Computed values

1. orthorhombic Ag₇O₈(NO₃) (Fmm2, no. 42): r²SCAN calculated band gap 0.00 eV